According to r²SCAN+rVV10, L12 ThRh<sub>3</sub>(110)/cubic BaO(100), fit 2 has a shortest nearest-neighbor distance across the interface of 2.08 Å and an interface dipole barrier of 2.57 eV.
At the r²SCAN+rVV10 level, orthorhombic Cu<sub>3</sub>Sn(001)/cubic AlP(100), fit 2 shows a shortest nearest-neighbor distance across the interface of 2.23 Å and an interface dipole barrier of -1.03 eV.
At the r²SCAN+rVV10 level, P63/mmc MnAs(10-10) on Fm-3m CaSe(100) shows a shortest nearest-neighbor distance across the interface of 2.98 Å and an interface dipole barrier of 0.759 eV.
According to r²SCAN+rVV10, P42/mnm V8N(100) on F-43m GaSb(110) has a shortest nearest-neighbor distance across the interface of 2.44 Å and an interface dipole barrier of 0.548 eV.
At the r²SCAN+rVV10 level, I41/amd YSi2(001) on Cmcm Sr2Ta2O7(010) shows a shortest nearest-neighbor distance across the interface of 1.77 Å and an interface dipole barrier of 1.23 eV.
At the r²SCAN+rVV10 level, tetragonal Mo<sub>2</sub>B(101)/cubic GaSb(110) shows a shortest nearest-neighbor distance across the interface of 2.10 Å and an interface dipole barrier of -0.351 eV.
According to r²SCAN+rVV10, tetragonal CuAl<sub>2</sub>(110)/TiO<sub>2</sub>(100) (P4<sub>2</sub>/mnm) has a shortest nearest-neighbor distance across the interface of 1.79 Å and an interface dipole barrier of -0.962 eV.
At the r²SCAN+rVV10 level, cubic HoTl(110)/cubic ZnS(110) shows a shortest nearest-neighbor distance across the interface of 2.55 Å and an interface dipole barrier of -0.972 eV.
At the r²SCAN+rVV10 level, hexagonal TaB<sub>2</sub>(10-12)/thortveitite-type Lu<sub>2</sub>Si<sub>2</sub>O<sub>7</sub>(110) shows a shortest nearest-neighbor distance across the interface of 2.07 Å and an interface dipole barrier of 0.527 eV.
At the r²SCAN+rVV10 level, tetragonal MnIr(110)/cubic SrTiO<sub>3</sub>(110), fit 2 shows a shortest nearest-neighbor distance across the interface of 2.01 Å and an interface dipole barrier of 0.795 eV.
At the r²SCAN+rVV10 level, hexagonal Cr<sub>2</sub>AlC(10-10)/cubic AlSb(110) shows a shortest nearest-neighbor distance across the interface of 2.19 Å and an interface dipole barrier of 0.00461 eV.
At the r²SCAN+rVV10 level, trigonal Ti<sub>2</sub>O(01-11)/tetragonal CuGaTe<sub>2</sub>(103) shows a shortest nearest-neighbor distance across the interface of 2.51 Å and an interface dipole barrier of -0.806 eV.
At the r²SCAN+rVV10 level, α-Al(100)/tetragonal MnAl(001) shows a shortest nearest-neighbor distance across the interface of 2.64 Å.
At the r²SCAN+rVV10 level, Fm-3m Au(111) on P41212 SiO2(101) shows a shortest nearest-neighbor distance across the interface of 2.28 Å and an interface dipole barrier of -2.40 eV.
According to r²SCAN+rVV10, fcc Pt(111)/monoclinic ZnWO<sub>4</sub>(010) has a shortest nearest-neighbor distance across the interface of 2.20 Å and an interface dipole barrier of 0.804 eV.
At the r²SCAN+rVV10 level, TaN(10-11) (P-62m)/cubic SrTe(100) shows a shortest nearest-neighbor distance across the interface of 2.50 Å and an interface dipole barrier of 0.898 eV.